Computed values

## monolayer MoS2, after replacing 2.9 S per nm² by 2 O each, removal of one surface atom as SO(g), 1.40 nm² cell
HSE06//r2SCAN+rVV10 results
remark: not checked against measurements; a rebuilt layer, which a real surface needn't reach; an upper bound; this coverage is unstable against its neighbours, or a lower structure was missed
energy required for removal at the least strongly held site found, any ligands being taken from the surface: 1.39 eV

## diamond cubic Si (Fd-3m), Cu on Si's site, charge +1, spin 1, about C3v symmetry, nucleus: Si with 3 Si at 2.34 to 2.38 Å and 1 Cu at 2.35 Å, 2.35 Å from the atom with the most spin, mean of 3 alike
HSE06 results
remark: the ground state is unsure; the isotropic part lacks core polarization
isotropic hyperfine constant a(²⁹Si): -51.8 MHz
anisotropic part b of the silicon-29 hyperfine interaction (where A∥ = a + 2b): -16.4 MHz

## Rh(CH$_2$CHCH$_2$)(CO)$_2$ on Rh(211)
optB88-vdW//rev-vdW-DF2 results
remark: the same calculation in rev-vdW-DF2 missed its lab check
adsorption energy (negative values indicate binding): -4.17 eV
formation energy (reference phases: Rh(s), CH$_4$(g), H$_2$O(g), H$_2$(g)): 3.27 eV

## cubic yttria (Ia$\bar{3}$), Ge$_{\mathrm{Y}}$ defect, minimum-energy configuration at every charge state
DD-r2SCAN results
remark: its two charges lie on unlike sites or axes; not checked against measurements
(1-/1+) thermodynamic transition level above the valence band edge: 4.56 eV
dε(+1/-1)/dP, referenced to the VBM: 51 meV/GPa
d[E$_C$ − ε(+1/-1)]/dP: -22 meV/GPa